Task: estimate the PBEsol result for orthorhombic Ta2NbCN2 (space group Amm2, #38).
Answer: speed of sound (longitudinal, polycrystalline) 6.739 km s⁻¹, shear sound speed (polycrystalline) 3.827 km s⁻¹ and elastic Debye temperature θD 562.0 K